Compound, Space group, Case, Method, Work function [eV]
PtNi2, C2/m, "(010) surface, 7.3 Å film", EV93, 4.5
B₃Ir₂, "P6₃/mmc, No. 194", "(101̄0) surface plane, t_film = 8.0 Å", r²SCAN, 5.2
Mg5HfAu6, C2/m, "(100) surface, 13.9 Å film", LDA, 4.3
DyPtSb, F-43m, "(110) surface, 4.6 Å film", PBEsol+SOC, 3.5
W6Ag, R-3, "(10-10) surface, 10.3 Å film", vdW-DF-cx, 4.4
N₂NbV, "Imm2, No. 44", "(100) surface plane, t_film = 8.5 Å", PBEsol, 4.0
Fe₄GaTi₅, "P4/mmm, No. 123", "(101) surface plane, t_film = 8.6 Å", r2SCAN+rVV10, 3.9
AuNiPdSn₂, "P3m1, No. 156", "(112̄0) surface plane, t_film = 8.7 Å", r²SCAN, 4.6